spinel ZnCo2O4
functional: r2SCAN+U
me*: 0.96 mₑ

Eu6UO12 [R-3]
functional: DFT (r2SCAN)
me*: 14.00 mₑ

RaPuBr6 [R-3]
functional: r2SCAN+rVV10
me*: 14.00 mₑ

Cu3ZnMn4O12 [Im-3]
functional: r2SCAN+U
me*: 1.10 mₑ

K2Ru(OH)6 [P-1]
functional: DFT (r2SCAN)
me*: 10.00 mₑ

MnF4 [P42/mnm]
functional: r2SCAN+U+rVV10
me*: 1.30 mₑ

BeP2O6 [P21/c]
functional: DFT (r2SCAN)
me*: 0.57 mₑ

C6H8ClNO3 [P21/c]
functional: r2SCAN+rVV10
me*: 11.00 mₑ

KInCl3 [P-3]
functional: r2SCAN+rVV10
me*: 1.10 mₑ

EuIBr [Pnma]
functional: r2SCAN+rVV10
me*: 0.51 mₑ

C8H14O10S2 [P21]
functional: r2SCAN+rVV10
me*: 5.00 mₑ

C4H8Br4O2Sn [Pbcn]
functional: r2SCAN+rVV10
me*: 0.82 mₑ

Mg2PBr [R-3m]
functional: DFT (r2SCAN)
me*: 0.34 mₑ

PaRuV2O8 [Cmmm]
functional: r2SCAN+U
me*: 8.10 mₑ

LuIn(BO3)2 [R-3]
functional: DFT (r2SCAN)
me*: 0.57 mₑ

Rb3NaFe2Cl8 [C2/m]
functional: r2SCAN+U+rVV10
me*: 25.00 mₑ

CsRb3O2 [Pn-3m]
functional: r2SCAN+rVV10
me*: 0.37 mₑ

AgFe2I2Br6 [P-1]
functional: r2SCAN+U+rVV10
me*: 0.36 mₑ

SrAu2S2 [I41/amd]
functional: r2SCAN+rVV10
me*: 0.45 mₑ

Lu2PoO2 [I4/mmm]
functional: DFT (r2SCAN)
me*: 1.00 mₑ

GaTiF6 [P-1]
functional: r2SCAN+U
me*: 9.70 mₑ

Rb2LiAlF6 [R-3m]
functional: DFT (r2SCAN)
me*: 0.53 mₑ

Y2MgRhO6 [P21/c]
functional: DFT (r2SCAN)
me*: 13.00 mₑ

AgCd3Zr3F20 [P63/m]
functional: DFT (r2SCAN)
me*: 1.10 mₑ